DFT results

Within PBEsol, a (001)-oriented slab of Ni4Au2Si7 (ca. 8 Å thick, outermost nickel exchanged for palladium) is found to have an average nearest-neighbor distance ⟨dNN⟩ of 2.343 Å, a distance between the outermost atomic planes of 6.369 Å and a substituent–host nearest-neighbor distance in the film of 2.354 Å.
The (100) surface of tetragonal CaNiAsN (P4/nmm) (5.5 Å slab) was studied in r2SCAN, where its average nearest-neighbor distance ⟨dNN⟩ equals 2.029 Å, its slab thickness between the outermost nuclei equals 3.985 Å and its minimum nearest-neighbour distance equals 1.752 Å.